Simulation summary

CH₂C(CH)OH(ads) on Rh(111) by rev-vdW-DF2 → net Bader charge on the adsorbate -0.25 e, work function change on adsorption (one adsorbate per 1.01 nm²) -0.41 eV, highest harmonic wavenumber of the adsorbate 3572 cm-1
amorphous InGaZnO₄, O atom (neighbours Ga at 1.85 Å (which has 4 O), Ga at 1.95 Å (5 O), In at 2.11 Å (4 O); 2.51 Å from the defect) at an O vacancy (charge +1; the missing O was bonded to 3 In and 1 Ga; nearest metals In at 2.1 Å, In at 2.2 Å, In at 2.3 Å, Ga at 2.3 Å and Ga at 3.3 Å) by r²SCAN (remark: a learned potential made the glass; it may ionize in a larger cell; this form is never the stable one in HSE06) → net s spin on the atom (in its PAW sphere) 0.007 electrons, net p spin on the atom (in its PAW sphere) 0.031 electrons
CH₃NH₂ on the Co/Si-terminated (100) surface of CoSi by rev-vdW-DF2 → zero-point energy change on adsorption 0.1 eV, net Bader charge on the adsorbate 0.13 e, work function change on adsorption (one adsorbate per 1.17 nm²) -0.79 eV, highest harmonic wavenumber of the adsorbate 3391 cm-1
bare Ir(111) slab, Mo atom (in ClMoO2; bonded to 2 O and Cl, and to Ir of the surface) of the adsorbed product of the step MoO2Cl2 → MoO2Cl* + Cl*, adsorbed at a surface density of 0.98 × 10¹⁴ per cm² by r2SCAN ΔSCF on r2SCAN+rVV10 geometries (remark: its lab check passed, but had no case like this; its calibration, in a metal, may not carry over; the product may have lower forms; less sure for a transition metal in a compound) → core-level Mo 3d5/2 binding energy (from the Fermi level, calibrated to one measured line) 229.67 eV